| Crystal | Symmetry | System | Functional | Result |
|---|---|---|---|---|
| TaAg2Cu3 | P4mm | - | TM | atomic volume 14.2 Å^3/atom |
| tetragonal Al2GaP2As | No. 119 | - | PBEsol | C13 59.81 GPa; C33 123.2 GPa; C44 58.12 GPa; Poisson's ratio (Hill) 0.263; Vickers hardness (empirical model) 6.876 GPa; longitudinal acoustic velocity (polycrystalline average) 6.437 km/s |
| tetragonal SnMoW | No. 139 | - | HSE06 | atomic volume 18.5 Å^3/atom |
| tetragonal CuAu2PS4 | No. 82 | - | r2SCAN | lowest zone-centre optic mode frequency (negative when imaginary) -31.64 cm-1 |
| monoclinic Nb5Ti | No. 12 | - | PBEsol | Debye temperature Θ_D from the average sound velocity 250.9 K |
| tetragonal InNi6Ti | No. 123 | - | LDA | formation energy -0.34 eV per atom |
| MoBr6 | P-31m | at 4.5 GPa | HISS | theoretical band-gap energy 0.60 eV |
| cubic AlScSr2O6 | No. 225 | - | r2SCAN | formation energy -2.95 eV per atom |
| tetragonal Ag4NaCl5 | No. 139 | - | HISS+SOC | C13 32.11 GPa; C33 61.12 GPa; C44 9.25 GPa; Poisson's ratio (Hill) 0.378; longitudinal acoustic velocity (polycrystalline average) 3.414 km/s; polycrystalline transverse sound velocity 1.514 km/s |
| trigonal Y2La4O9 | No. 164 | - | HSE06 | formation energy -3.54 eV per atom |
| trigonal WTa5CN5 | No. 156 | - | rev-vdW-DF2 | D(E) averaged from about 0.4 eV below to about 0.4 eV above E_F 0.225 states/eV per atom |
| tetragonal SnRh2Mn | No. 139 | - | PBEsol | D(E) averaged from about 0.4 eV below to about 0.4 eV above E_F 0.336 states/eV per atom; Hill shear modulus 74.44 GPa; VRH Young's modulus 198.2 GPa; maximum zone-centre vibrational frequency of the computational cell 238.3 cm-1; largest local magnetic moment (spin contribution) 3.723 Bohr magnetons; Poisson's ratio (Hill) 0.331 |
| rhombohedral ZnCdMg2O4 | No. 160 | - | MACE-MPA-0 (machine-learned potential) | lowest zone-centre optic mode frequency (negative when imaginary) 90.54 cm-1 |
| tetragonal AlGaBeSe4 | No. 82 | - | WC | theoretical min. direct gap 1.720 eV |
| tetragonal TiSi3C4 | No. 115 | - | DD-RSH-CAM | theoretical min. direct gap 2.278 eV |
| tetragonal NbFr2OF5 | No. 107 | uniaxial [100] strain of -4.5% | PBEsol | ε(0) 7.5 |
| rhombohedral SnSrAg2Cl6 | No. 146 | - | PBEsol | compression modulus 35 GPa |
| MgHgSe2 | I-42d | -1% uniaxial strain along [001] | LDA | lowest zone-centre optic mode frequency (negative when imaginary) 19.08 cm-1 |
| rhombohedral HgSnCs2Br6 | No. 148 | under biaxial strain of +2.4% in the (0001) plane | evGW0@r2SCAN | theoretical min. direct gap 2.242 eV |
| tetragonal Al2AuTi | No. 123 | - | r2SCAN | lowest zone-centre optic mode frequency (negative when imaginary) 132.8 cm-1 |
| tetragonal Pd2BaP2 | No. 139 | - | MS1 | atomic volume 21.1 Å^3/atom |
| rhombohedral MoPd4 | No. 166 | - | r2SCAN | calculated density 11.53 g/cm^3; mean nearest-neighbour (NN) spacing 2.670 Å; a-axis length 4.385 Å; unit-cell edge length c 13.54 Å; average distance from the Pd site to its first coordination shell 2.804 Å |
| orthorhombic Pd2V | No. 71 | uniaxial [001] strain of -0.8% | mBEEF | D(E) averaged from about 0.2 eV below to about 0.2 eV above E_F 0.801 states/eV per atom; mean Fermi speed 4.109 10⁵ m/s; strain energy per atom 0.990 meV per atom; axial stress under uniaxial loading (tensile positive) -1.497 GPa |
| tetragonal LiKSe | No. 129 | - | PBEsol | C33 39.69 GPa; C44 13.77 GPa; Poisson's ratio (Hill) 0.243; longitudinal acoustic velocity (polycrystalline average) 4.058 km/s; polycrystalline transverse sound velocity 2.363 km/s; Debye temperature Θ_D from the average sound velocity 271.4 K |